Calculations on Pt4 cluster adsorbed on the bare WC(0001) surface with W termination (lowest-energy flat-lying configuration) with r2SCAN+rVV10 yield a minimum Pt-Pt interatomic distance in the cluster of 2.78 Å, a min. distance to a surface tungsten atom of 2.53 Å, a Bader net charge on the supported cluster (positive = electron-deficient) of -2.88 e, a net Hirshfeld spin moment of the cluster of 0.0 Bohr magnetons and an E_adh, frozen free-cluster reference (positive = bound) of 21.31 eV.
With hybrid DFT (HSE06), we obtain for P substituting for O in ZnGaInO4 [P2/m, monoclinic] (cation-ordered cell, O site with 2 Ga + 2 Zn neighbours and average bond length 2.03 Å, M = 1 μB at charge +2, M = 0 μB at charge +1) (remark: one charge is never the lowest (negative U); such barriers missed their lab check, and real ones can be far lower) a classical electron trapping barrier from configuration-coordinate potential energy curves, defect charge +2 before capture of 0.12 eV, a Marcus barrier height for electron trapping at the defect with charge +2 of 0.15 eV, a hole capture barrier E_b (classical, CCD, initial charge state q = +1) of 0.04 eV and a Marcus barrier for hole capture in charge state +1 of 0.02 eV.
With r2SCAN on r2SCAN+rVV10 geometries, we obtain for (La_Hf, V_O) defect pair at the 180° domain wall parallel to (010) in the polar orthorhombic Pca2₁ phase of Hf0.5Zr0.5O2 (sign change of the tetragonal order parameter at a locally Pbca wall, polar sheets in register, layer-by-layer cation order along c, charge +1 defect at (x, y, z) = (0, 0, 0) and (-0.25, -0.25, -0.25) of the nonpolar parent cell, 3-fold O site, one such defect every 53 Å² of wall, O crosses the metal plane during wall migration) (remark: not checked against measurements; uncorrected for its images' field, which can attract the wall) an E_a for the wall step through the defect, easier direction of 0.677 eV, a domain-wall step barrier through the defect, harder direction of 1.859 eV, an overall DW propagation barrier across the defect site (easier direction) of 0.892 eV and an overall barrier to wall passage through the defect, higher-barrier direction of 2.064 eV.
Calculations on the gas-phase silylation Al(CH3)3 + SiHCl3 → Al(SiCl3)(CH3)2 + CH4 with ωB97M-V//ωB97X-D3(BJ) (remark: not checked against measurements) yield a ΔH_r(T = 298 K) of -11.1 kJ/mol, a reaction free energy ΔG at 100 °C and 1 bar of -4.6 kJ/mol, a reaction free energy ΔG at 200 °C and 1 bar of -2.0 kJ/mol, a reaction free energy ΔG at 300 °C and 1 bar of 0.9 kJ/mol and a reaction free energy ΔG at 400 °C and 1 bar of 3.9 kJ/mol.